First-principles data

DFT-r2SCAN run on BaP2O6 (space group Pc) finished: decomposition energy ΔE_d (compound minus competing phases) = 32 meV atom⁻¹
DFT-PBE run on FLuO (space group P4/nmm, No. 129) finished: cell volume per atom = 13.6 Å³ per atom
DFT-r2SCAN run on MoO(PO4) (space group P4/n) finished: magnetization M = 0.00 μ_B/atom
DFT-r2SCAN run on Ba2IrO6Sc (space group Fm-3m, No. 225) finished: maximum local moment m_max = 0.82 Bohr magnetons, J_s = 0.17 T, abs(P(E_F)) = 100 %, energy gain of the FM state over the most stable alternative spin configuration = 39 meV per magnetic atom
r²SCAN+U run on F3FeFr (space group C222_1, No. 20) finished: calculated density = 6.37 g/cm³, decomposition energy ΔE_d (compound minus competing phases) = -6 meV atom⁻¹
DFT-HSE06 run on GaI6Rh (space group Fdd2, No. 43) finished: computed electronic band gap = 2.09 eV
DFT-r2SCAN run on BBe2Co4Li (space group I4/mmm, No. 139) finished: maximum local moment m_max = 1.22 Bohr magnetons, J_s = 0.75 T, abs(P(E_F)) = 45 %, energy gain of the FM state over the most stable alternative spin configuration = 25 meV per magnetic atom
GW (G₀W₀@r²SCAN) run on AcMg2RbS4 (space group R-3m, No. 166) finished: computed electronic band gap = 4.60 eV
r²SCAN+rVV10 run on AuCl6Rb2Sc (space group Fm-3m, No. 225) finished: magnetization M = 0.00 μ_B/atom
r²SCAN+rVV10 run on F3O2SnTa (space group P-1, No. 2) finished: formation enthalpy = -2.84 eV atom⁻¹
DFT-r2SCAN run on BeC2Mn6Zn (space group Fm-3m, No. 225) finished: computed electronic band gap = 0.00 eV
r²SCAN+U run on Co7LiO8 (space group I4/mmm, No. 139) finished: cell volume per atom = 9.5 Å³ per atom